First-principles data

[PBE] silver (Ag) (space group Fm3̄m), +3% uniaxial strain along [110], other dimensions held: electronic density of states near the Fermi level (within about 0.2 eV) = 0.269 states/eV per atom, ⟨vF⟩ = 14.05 10⁵ m/s
[r²SCAN] CoCu (space group Cmmm), at 5 GPa: electronic density of states near the Fermi level (within about 0.2 eV) = 0.655 states/eV per atom, ⟨vF⟩ = 4.422 10⁵ m/s, near-EF spin polarization = -58.56 %, largest local magnetic moment (spin contribution) = 1.836 Bohr magnetons
[PBE+D3(BJ)] 1T-platinum diselenide: electronic density of states near the Fermi level (within about 0.2 eV) = 0.252 states/eV per atom
[PBE] NbMo₂Si₆ (space group C2/m): electronic density of states near the Fermi level (within about 0.2 eV) = 0.272 states/eV per atom